Simulation summary

BiSbSe3, sheet; HSE06@PBE (remark: doubtful); ionization energy: 6.05 eV
ZrHf2S6, atomically thin sheet, -1% biaxial strain in its plane; GGA-PBE; ionization energy: 6.25 eV
PtZrSe2Te2, atomically thin sheet, -1.5% biaxial strain in its plane; r2SCAN meta-GGA (remark: doubtful); ionization energy: 4.83 eV
TiPbCl3I3, atomically thin sheet, -0.8% biaxial strain in its plane; PW91 (remark: doubtful); ionization energy: 6.05 eV